Q: What does HSE06 hybrid DFT give for a (0001) slab of intermetallic Co<sub>3</sub>PtNi<sub>3</sub> (P6<sub>3</sub>/m, no. 176) (6.1 Å film)?
A: The vacuum work function is 4.45 eV.

Task: estimate the r2SCAN+rVV10 result for a (11-20) slab of intermetallic Be<sub>6</sub>NiZn (R-3m, no. 166) (9.2 Å film).
Answer: vacuum work function 5.12 eV